Computed values

Compound; Symmetry; System; Method; Result; expt.
AlSb; F-43m; +1.5% biaxial strain in the (001) plane; DFT-LDA; "crystallographic density D_x 4.231 g/cm3; mean NN distance 2.667 Å; minimum first-shell distance around Al 2.667 Å; largest Al–ligand distance in the first coordination shell 2.667 Å; out-of-plane strain ε_⊥ for the (001) orientation -1.527 %"; unstrained AlSb (sphalerite, F-43m): density = 4.218 g/cm³
Hf5TaC4Si2; No. 164; -; DFT-LDA; "crystallographic density D_x 11.90 g/cm3; mean NN distance 2.317 Å; unit-cell edge length a 3.220 Å; unit-cell parameter c 18.31 Å; mean first-shell distance at the Hf site 2.243 Å"; -